Mg3CaTe4 in Pm-3m by r²SCAN → formation enthalpy -1.17 eV/atom
Ru2LaSiAs in I4mm by r²SCAN → formation enthalpy -0.95 eV/atom
LiTiTe2 in P-3m1 by DFT-LDA → formation enthalpy -0.86 eV/atom
lithium metatitanate in Cmmm by SCAN+rVV10 → formation enthalpy -2.97 eV/atom [lab value: Li2TiO3 (C2/c): formation enthalpy = -1670.7 kJ/mol (298.15 K)]